Computed values

crystal  case  method  internal H-H bond length of the adsorbate [Å]
H2 adsorbed on Si-terminated Mo3Si(110) precovered with 8.9 Si per nm²  1.35 nm² cell  rev-vdW-DF2  0.75
H$_{2}$* on CsCl-structured RuSi(110), Ru/Si-terminated, precovered with 14.4 H nm⁻²  0.97 nm² cell  rev-vdW-DF2  0.75